## m-zirconium dioxide, Mn(Zr), charge 0, spin 3/2, about C1 symmetry, nucleus: Zr with 7 O at 2.04 to 2.26 Å, 3.12 Å from the atom with the most spin
DD-PBE0 on HSE06 geometries results
remark: hardly checked against measurements for such a metal; the isotropic part is numerically unsure by about 3 MHz; the isotropic part lacks core polarization
⁹¹Zr isotropic hyperfine coupling constant: -6.14 MHz

## HfZrO4 (Pc), C on O's site next to Y on Zr's site, polar orthorhombic phase, Hf and Zr in alternate (001) planes, charge 0, spin 1/2, on the O site with 2 Hf and 1 Zr at a mean 2.11 Å, about C1 symmetry, nucleus: Zr with 7 O at 2.00 to 2.27 Å and 1 C at 2.73 Å, 2.73 Å from the atom with the most spin
HSE06 results
remark: this charge is never the stable one; the isotropic part is numerically unsure by about 3 MHz; the isotropic part lacks core polarization
⁹¹Zr isotropic hyperfine coupling constant: 5.21 MHz